Crystal, Symmetry, Case, observed, Functional, Remark, Result
YCaSe₂, "P4/mmm, No. 123", "sulfur at the selenium position (next to 4 Ca and 2 Y), doped with 25% sulfur", -, DFT (LDA), -, density of states within about 0.4 eV of the Fermi energy 0.305 states/eV per atom
Pt₄SrP₆, "C2/c, No. 15", "arsenic at the phosphorus position (site 3 of 3), 1 in every 24 substituted", -, r²SCAN+SOC, -, substitution energy 0.40 eV
zinc metastannate, "R32, No. 155", -, ZnSnO3 (phase not stated): band gap 3.5 eV (1e+20 carriers per cm³), DFT-PBEsol, -, computed width of the largest electronic gap close to EF 1.133 eV; computed gap between the highest occupied and lowest unoccupied levels 1.133 eV
Hg₂SiGeS₂, "Pc, No. 7", -, -, PET-OMAD-S (machine-learned potential), -, V/N 21.3 Å³ per atom
AlRu₂P, "Cmcm, No. 63", -, -, r²SCAN+rVV10, -, E_form -0.66 eV/atom
ZrPd12Bi3, P4/mmm, "neutral Pd vacancy (site 3 of 5), 32-atom cell", -, DFT-r2SCAN, -, "avg. 1NN radial relaxation around the defect (+ outward, − inward) -0.004 Å; maximum host-atom displacement 0.086 Å"
Ta₂Y₅LaO₁₄, "P1, No. 1", close dopant pair, -, PET-OMAD-S (machine-learned potential), "doubtful: the cells may differ in a second way, such as a distortion that only some of them made, so their differences needn't come from the stated change", binding energy Eb of the defect pair (negative for attraction) 0.327 eV
Al₅Mo, "C2/c, No. 15", "iron at the aluminum position (next to 9 Al and 3 Mo), 1 in every 30 substituted", -, DFT-r2SCAN, -, lattice parameter a 8.488 Å; cell length b 4.903 Å; c-axis lattice parameter 9.140 Å; average of the 12 shortest interatomic distances from the doping site 2.749 Å; relative change in mean atomic volume -0.529 %
Hf₂Cr₂C₃, "C2/m, No. 12", -, -, DFT-PBEsol, -, computed VBM–CBM gap 0.00 eV
NiCoRu, "Pmm2, No. 25", "(010) facet, film thickness 5.3 Å", -, DFT-r2SCAN, doubtful, work function φ 4.66 eV
TiClI2, Ama2, "Hf substituting for Ti, 1 in 8", -, r²SCAN+rVV10, doubtful, total spin magnetic moment of the cell 5.999 μ_B
NbCs₂Cl₄Br₂, "I4/mmm, No. 139", -, -, PET-OMat-S (machine-learned potential), -, E_form -1.74 eV/atom
MoW₅Ta₆, "Immm, No. 71", -, -, DFT-r2SCAN, -, frequency of the lowest Γ-point optical mode (negative values denote imaginary frequencies) 117.3 cm^-1
V15Al, Pm-3m, -, -, AM05, -, density of states within about 0.4 eV of the Fermi energy 1.460 states/eV per atom
Sn₄Ni₂Co, "R3̄m, No. 166", "zinc at the nickel position, 1 in every 8 substituted", -, DFT-PBEsol, -, lattice parameter a 4.083 Å; c-axis lattice parameter 26.44 Å; average of the 8 shortest interatomic distances from the doping site 2.728 Å; relative change in mean atomic volume 1.651 %
Hf₃GeO₈, "I4̄2m, No. 121", -, -, DFT-r2SCAN, -, lattice parameter a 4.984 Å; c-axis lattice parameter 10.44 Å
PtSeTe, "C2/m, No. 12", "(010) facet, film thickness 9.9 Å", -, DFT-PBEsol, -, computed VBM–CBM gap 0.00 eV
Au₂SrSiSe₄, "I222, No. 23", "(100) facet, film thickness 9.8 Å", -, HISS, -, VBM depth below vacuum 6.01 eV
PbClBr, Pnma, "In substituting for Pb, 1 in 8", -, r²SCAN+rVV10, -, total spin magnetic moment of the cell 1 μ_B; maximum spin magnetic moment on a single atom 0.389 μ_B
PtNb₂Ti, "P4₂/mmc, No. 131", "neutral antisite niobium on the titanium sublattice, 32 atoms per supercell, pure elements as reference", -, PET-OMat-S (machine-learned potential), -, defect formation energy 0.21 eV
Al₃Cu₂CoZrSc₂, "Amm2, No. 38", "neutral antisite copper on the scandium sublattice, supercell of 36 atoms", -, DFT-r2SCAN, -, "avg. 1NN radial relaxation around the defect (+ outward, − inward) -0.045 Å; maximum host-atom displacement 0.141 Å"
GaPd₆CaSr, "Cm, No. 8", -, -, DFT-PBEsol, -, E_form -0.59 eV/atom
NiSn₂F₆, "P3̄, No. 147", "nanosheet, 1-layer-thick film", -, HISS, -, VBM depth below vacuum 8.12 eV
Rh₈Ru, "I4/mmm, No. 139", -, -, MS0, -, density of states within about 0.2 eV of the Fermi energy 0.967 states/eV per atom